Formula & Space group & System & Method & Remark & Result \\
\hline
P-4m2 phase of GaAlAs$_2$ with carbon substituted for 1.56% of its arsenic atoms (3.4×10²⁰ dopants per cm³) & - & neutral dopants arranged periodically in an ordered alloy, fixed undoped r2SCAN cell, without spin-orbit interaction & r2SCAN meta-GGA & the same calculation in HSE06 missed its lab check & computed Δ(E$_C$ − E$_V$) of the pristine host with the same density p of jellium-compensated holes 0.007 eV; shift of the absorption edge to higher energy in the dopant-free host with the same number of holes in jellium 0.173 eV; optical effective mass of the undoped host with the same number of holes in a jellium background 0.469 m_e; unscreened ħω_p (undoped host, same hole concentration in jellium) 1.00 eV \\
Si$_{0.5}$Ge$_{0.5}$(100)(2×1) with two H per dimer (one on each atom) & - & etch step (*Ge)2(*SiH)Ge• + C2F6(g) → (*Ge)2(*SiH)GeF + CF3(CF2)(g) (the dangling bond taking F from C2F6), supercell cross-section 1.22 nm² & HSE06-D3(BJ)//r²SCAN+rVV10 & its k-points omit Γ, so the gap may be too wide; one random arrangement of the alloy & computed energy gap E$_g$ of the thin slab with its surface states prior to the reaction 1.24 eV; highest occupied level of the slab relative to the vacuum level before reaction -5.15 eV; lowest unoccupied level of the slab relative to the vacuum level before reaction -3.92 eV; computed E$_g$ of the thin slab at the TS, surface states included 1.12 eV; computed band gap E$_g$ of the thin slab after reaction (surface states included, any gas-phase product removed) 2.04 eV; E$_{HOMO}$ of the reacted slab (E$_{vac}$ = 0, any gas product removed) -5.60 eV \\
O vacancy near the monoclinic-HfO$_2$(001)/amorphous-SiO$_2$ interface & - & 1.7 Å into the monoclinic HfO2 from interface 2, total charge +1, reaction: H in the O vacancy → the vacancy + H on a nearby anion & r2SCAN meta-GGA & one path at one site in one model; not checked against measurements & forward barrier height 2.79 eV; reverse energy barrier 0.71 eV; reaction energy ΔE$_r$ (E$_{FS}$ − E$_{IS}$) 2.08 eV \\
fluorinated β-Ga2O3(010), with 11.6 F per nm² & - & ligand transfer F* + CH3COCl → Cl* + CH3COF, which hands Cl to a top Ga atom (originally bonded to 3 F and 2 O), 1.37 nm² cell & ωB97M-V//r²SCAN+rVV10 & not checked against measurements; the ligand ends on another atom; the surface is metastable, as it has a lower form & reaction energy from the most strongly bound state found to the separated products 1.10 eV \\
cubic Y$_2$O$_3$ & - & vacancy–Ca complex (VO–CaY), most favourable atomic arrangement for each defect charge & HSE06 hybrid DFT & the supercell may bias an open shell's anisotropy; not checked against measurements & lowest (most negative or least positive) strain derivative of the formation energy among defect orientations, (001) biaxial tension, q = 0 -28 meV/%; largest (most positive or least negative) strain derivative of the formation energy among defect orientations, (001) biaxial tension, q = 0 -23 meV/%; lowest slope of formation energy vs. tensile strain among defect orientations, uniaxial stress along [110], charge 0 -15 meV/%; maximum ∂E$_{form}$/∂ε over orientations, uniaxial tension along [110] with lateral relaxation, charge state 0 -4 meV/% \\
Ir & Fm$\bar{3}$m, no. 225 & cleavage along a (111) plane doped with P at Ir sites, P coverage 3.91 atoms nm⁻² or 1 per 4 primitive 1×1 cells of the plane, no net cell charge, cut through a 2.22 Å interlayer gap, P embedded in the bulk before separation & r2SCAN meta-GGA & - & q$_{Bader}$(P) 0.30 e; minimum P-Ir distance 2.317 Å; expansion perpendicular to the sheet 0.03 Å \\
cleavage of the In–As bond by HF in water for the In(OH)$_2$(H$_2$O)-AsH$_2$ cluster model of InAs & - & 2 additional explicit H₂O, etchant at 1 mol L⁻¹, path starting with binding of the new group at the metal center & ωB97M-V/C-PCM//B3LYP-D4 & this method missed its lab check; includes the metal's uptake of water; the metal may hold too few waters & relative Gibbs energy of the pre-reactive complex (25 °C, separated reactants as zero) -16.1 kJ/mol; Gibbs free energy of the first transition state (In-F bond formation) relative to the separated reactants at 25 °C -1.8 kJ/mol; G$_{rel}$ of the 1st intermediate (intact bond, new metal-bound group other than H2O, T = 25 °C, referenced to separated reactants) -38.8 kJ/mol; G(TS2, 2 H transfers) − G(separated reactants) at 25 °C 80.6 kJ/mol; Gibbs free energy change at 25 °C from the separated reactants to the second intermediate, with the bond intact and a new non-water ligand on the metal center 19.7 kJ/mol; relative Gibbs energy of TS3 (In-As scission, 25 °C, separated reactants = 0) 17.6 kJ/mol \\
hexagonal GaN & - & Zn–B complex (ZnGa–BGa), charge 0, spin 1/2, about C1 symmetry, nucleus: Ga with 4 N at 1.92 to 1.94 Å, 1.94 Å from the atom with the most spin & HSE06 hybrid DFT & the isotropic part lacks core polarization & isotropic hf interaction constant a of ⁶⁹Ga -95.0 MHz; b(⁶⁹Ga) (axial hf term, A∥ = a + 2b) 3.20 MHz \\